Calculated properties

- Na3Pd4H9 (R-3m): r²SCAN crystallographic density D<sub>x</sub> 5.48 g/cm3, energy above the lowest-energy combination of other phases 27 meV atom⁻¹, cohesive energy 2.79 eV/atom, density of states at the Fermi energy 0.11 per eV per atom
- Gd<sub>3</sub>NiSi<sub>2</sub> (Pnma, #62): r²SCAN crystallographic density D<sub>x</sub> 7.25 g/cm3, energy above the lowest-energy combination of other phases -29 meV atom⁻¹, cohesive energy 5.10 eV/atom, density of states at the Fermi energy 0.45 per eV per atom; vs experiment: density 7.27 g/cm³ (X-ray density, X-ray diffraction)
- Ca<sub>2</sub>GaSnN (P2<sub>1</sub>/m, #11): r²SCAN crystallographic density D<sub>x</sub> 4.20 g/cm3, energy above the lowest-energy combination of other phases 33 meV atom⁻¹, cohesive energy 3.79 eV/atom, density of states at the Fermi energy 0.09 per eV per atom
- Sr<sub>2</sub>CuIn<sub>3</sub> (P3m1, #156): r²SCAN+rVV10 crystallographic density D<sub>x</sub> 5.76 g/cm3, energy above the lowest-energy combination of other phases 107 meV atom⁻¹, cohesive energy 3.05 eV/atom, density of states at the Fermi energy 0.54 per eV per atom
- sulvanite Cu3NbSe4 (P-43m): r²SCAN crystallographic density D<sub>x</sub> 5.48 g/cm3, energy above the lowest-energy combination of other phases -94 meV atom⁻¹, cohesive energy 4.14 eV/atom
- Co<sub>5</sub>Al<sub>6</sub> (P-3m1, #164): r²SCAN crystallographic density D<sub>x</sub> 5.62 g/cm3, energy above the lowest-energy combination of other phases 65 meV atom⁻¹, cohesive energy 4.55 eV/atom, density of states at the Fermi energy 0.45 per eV per atom
- AgAlO<sub>2</sub> (P6<sub>3</sub>/mmc, #194): r²SCAN+U+rVV10 crystallographic density D<sub>x</sub> 6.35 g/cm3, energy above the lowest-energy combination of other phases -59 meV atom⁻¹
- HoNiIn (P-62m, #189), spin-unpolarized: r²SCAN crystallographic density D<sub>x</sub> 9.56 g/cm3, density of states at the Fermi energy 0.872 per eV per atom
- Cu2CdSiS4 (Pc): r²SCAN+rVV10 crystallographic density D<sub>x</sub> 4.34 g/cm3, energy above the lowest-energy combination of other phases 13 meV atom⁻¹, cohesive energy 3.97 eV/atom; vs experiment: Cu2CdSiS4 (low-temperature, orthorhombic, Pmn21): density 4.2621 g/cm³ (X-ray density)
- GeI<sub>3</sub>Br<sub>4</sub> (Amm2, #38): r²SCAN+rVV10 crystallographic density D<sub>x</sub> 4.11 g/cm3, cohesive energy 2.17 eV/atom, density of states at the Fermi energy 0.06 per eV per atom
- Li<sub>4</sub>ZrO<sub>4</sub> (Cmcm, #63): r²SCAN+rVV10 crystallographic density D<sub>x</sub> 3.23 g/cm3, energy above the lowest-energy combination of other phases 64 meV atom⁻¹, cohesive energy 5.26 eV/atom; vs experiment: Li4ZrO4 (monoclinic, Cc): density 3.86 g/cm³
- PrMgRh (Pnma): r²SCAN crystallographic density D<sub>x</sub> 6.72 g/cm3, energy above the lowest-energy combination of other phases -52 meV atom⁻¹, density of states at the Fermi energy 0.48 per eV per atom
- beta′-Ni<sub>2</sub>TiAl: r²SCAN crystallographic density D<sub>x</sub> 6.39 g/cm3, energy above the lowest-energy combination of other phases -53 meV atom⁻¹, cohesive energy 5.03 eV/atom, density of states at the Fermi energy 0.83 per eV per atom; vs experiment: density 6.38 g/cm³ (DO3)
- ordered GeSe<sub>0.5</sub>S<sub>0.5</sub> (Pmc2<sub>1</sub>, #26): r²SCAN+rVV10 crystallographic density D<sub>x</sub> 4.75 g/cm3, energy above the lowest-energy combination of other phases 31 meV atom⁻¹, cohesive energy 3.72 eV/atom
- Sc<sub>4</sub>CuGa<sub>3</sub> (Amm2, #38): r²SCAN crystallographic density D<sub>x</sub> 4.95 g/cm3, energy above the lowest-energy combination of other phases 46 meV atom⁻¹, cohesive energy 4.13 eV/atom, density of states at the Fermi energy 0.62 per eV per atom
- InGaSeS (P-3m1): vdW-DF3-opt2 crystallographic density D<sub>x</sub> 4.78 g/cm3, energy above the lowest-energy combination of other phases 37 meV atom⁻¹